We ran r2SCAN+rVV10 on strontium- and silicon-codoped wurtzite AlN, with 12.5% and 12.5% of cation sites occupied, respectively (σ = 0, single SQS configuration, Al36Sr6Si6N48) and found that its effective coordination number around N is 3.4 and its average first-shell bond length of N is 1.877 angstrom.
We ran ωB97M-V//ωB97X-D3(BJ) on the gas-phase dissociation CH2OMe⁻ (rearranged) → CH3OCH⁻ + H (parent molecule: methoxymethyl radical) (remark: not checked against measurements) and found that its D(0 K) is 5.50 eV.
When Si dangling bond with two Si and one O back bonds near the Si(001)/Al2O3 interface (0.6 Å into the Si from interface 1, the upper (001) face of Si against Al2O3, total charge 0, reaction: Si• + H2O → Si-OH + H) is calculated with r2SCAN+rVV10 (remark: one path at one site in one model; the released atom ends up bonded, not free; an end point may not be fully relaxed; more than one step, with one saddle converged; not checked against measurements), the reverse barrier is 0.75 eV.
We ran r²SCAN on substitutional Ru on Co sites at the Σ11 (113)[1-10] STGB in fluorite CoSi2 (2.13 solutes per nm² of boundary) and found that its shortest ruthenium-silicon distance is 2.44 angstrom, its shortest ruthenium-cobalt distance is 2.79 angstrom and its grain boundary expansion relative to the clean boundary, measured along the boundary normal is 0.07 angstrom.
When a Ga atom (bonded to 5 O at 1.86 to 2.05 Å) in amorphous InGaZnO4 (cooled at 270 K/ps) (defect-free, quenched sample 4) is calculated with r2SCAN with semicore states (remark: such values missed their lab check; a learned potential made the glass), the ⁷¹Ga C_Q is 7.6 MHz.
When Zr on Ti's site next to a vacancy of Ti in α-Ti [P63/mmc] (in the lowest form on its migration path) is calculated with r²SCAN (remark: a rival form or path lies close; the same calculation in PBEsol missed its lab check), the Ω_rel is -1.3 Å3.
When an isolated pair of neutral Cr and Cu atoms (lowest electronic state found, classical scattering by the repulsive part of the potential, by centre-of-mass energy) is calculated with scalar-relativistic PBE0 (remark: not checked against measurements), the σ_MT(E = 100 eV) is 3.25 Å², the σ_MT(E = 300 eV) is 1.97 Å², the σ_MT(E = 1000 eV) is 1.05 Å² and the σ_MT(E = 3000 eV) is 0.551 Å².
When the gas-phase dissociation Ru(allyl)I → Ru(allyl) + I is calculated with B2GP-PLYP-D3(BJ)//ωB97X-D3(BJ) (remark: not checked against measurements), the bond dissociation energy (BDE) at 0 K is 3.02 eV.
We ran B3LYP-D4/C-PCM on the third transition state in the aqueous cleavage of the B-O bond of B(OH)2-OSi(OH)3 (a cluster model of borosilicate glass) by H3PO4 with H3O⁺ (3 further explicit waters, etchant at 1 mol/L, its parts already together, associative path; at this point: B-O breaks) and found that its B–O distance to the leaving group is 1.864 angstrom and its magnitude of the unstable-mode frequency is 146 cm^-1.
When isopropoxodimethylaluminium adsorbed on a full inhibitor layer of bis(dimethylamino)dimethylsilane (bound by SiMe2(NMe2)2 → SiC6H17N2* + ½ H2; 1.9 per nm²), less one molecule per cell, on bare Ru(0001) (1.57 nm² cell) is calculated with rev-vdW-DF2//r2SCAN+rVV10 (remark: not checked against measurements), the adsorption energy for molecular (undissociated) adsorption, negative if favourable is -1.94 eV.
When the gas-phase reaction [GaMe2(SMe)]2 → 2 GaMe2(SMe) is calculated with PBE0-D3(BJ) (remark: not checked against measurements), the dissociation enthalpy at 298 K is 145.2 kJ mol⁻¹ and the reaction entropy at a temperature of 298 K and a pressure of 1 bar is 209 J/(mol K).
We ran r2SCAN+rVV10 on layered hexagonal AlN doped with 33.3 cat% In, held flat (in-plane lattice fixed to that of wurtzite (0001) at -2% biaxial strain, one Al32In16N48 special quasirandom structure) (remark: not checked against measurements) and found that its ΔE relative to the wurtzite film is 654.6 meV per formula unit.
We ran r2SCAN+rVV10 on the P21/c monoclinic phase of Hf0.5Zr0.5O2 with Sm dopants at 12.5% of cation sites and charge-neutralizing O vacancies at 3.12% of sites (σ = 0, single SQS configuration, Hf14Zr14Sm4O62) and found that its average Z*_Born(Sm) is 4.05 e, its average Z*_Born(Hf) is 5.13 e, its average Z*_Born(Zr) is 5.19 e and its average Z*_Born(O) is -2.59 e.
When the splitting of adsorbed TaNF2 into adsorbed TaNF and one fluorine adatom on the nitrogen-terminated (10-11) plane of epsilon-phase TaN is calculated with rev-vdW-DF2, the Ta–F distance in the transition state, breaking bond is 3.03 angstrom, the imaginary frequency of the transition state (magnitude, rigid slab) is 74 cm^-1, the q_ads(TS), net Bader charge is -0.58 e and the zero-point energy correction to the forward activation energy is -0.02 eV.
We ran HSE06 on r2SCAN geometries on a Ga atom (neighbours O at 1.86, 1.89, 1.89, 1.97 and 2.04 Å; nearest metal Ga at 2.93 Å; 2.09 Å from the defect) at an O vacancy (charge +2; the missing O was bonded to 3 Ga; nearest metals Ga at 2.1 Å, Ga at 2.1 Å, Ga at 2.3 Å, Ga at 2.7 Å and Ga at 3.1 Å) in am-Ga2O3 (remark: such values missed their lab check; a learned potential made the glass) and found that its ⁷¹Ga C_Q is -14.7 MHz and its asymmetry parameter of the nuclear quadrupole interaction is 0.74.
We ran r2SCAN+rVV10//rev-vdW-DF2 on SiH2SiH2 adsorbed on Si-terminated C49-TiSi2(021) (axes a < c < b) (remark: the same calculation in rev-vdW-DF2 missed its lab check) and found that its E_f (vs. SiH4(g), H2(g)) is -1.74 eV.